a free-standing (100) film of 6 cation layers cut from monoclinic (P21/c) HfO2, at -3% biaxial strain, bare by r²SCAN+rVV10 (remark: not checked against measurements) => mean bond length in cation layer 1 (counted from the surface, mean of both faces) 2.070 Å, mean bond length in cation layer 2 (counted from the surface, mean of both faces) 2.105 Å, mean bond length in cation layer 3 (counted from the surface, mean of both faces) 2.109 Å
freestanding (100)-oriented tetragonal ZrO2 (P42/nmc) thin film with a thickness of 8 cation layers, indexed with a = 3.6 Å, b = 3.6 Å, c = 5.2 Å, coverage of 4 H2O per 37 Å² on each surface by r²SCAN+rVV10 (remark: not checked against measurements) => mean bond length in cation layer 1 (counted from the surface, mean of both faces) 2.119 Å, mean bond length in cation layer 2 (counted from the surface, mean of both faces) 2.167 Å, mean bond length in cation layer 3 (counted from the surface, mean of both faces) 2.159 Å, mean bond length in cation layer 4 (counted from the surface, mean of both faces) 2.157 Å